First-principles data

optB88-vdW//rev-vdW-DF2 predicts that Mo(CO)2* → Mo(CO)* + CO* on Mo(110) (remark: the same calculation in rev-vdW-DF2 missed its lab check; an earlier saddle may be higher; the saddle is mainly another motion than the bond's breaking; the top lies below the separated reactants or products) has a reaction barrier measured from the adsorbed reactant of 0.37 eV.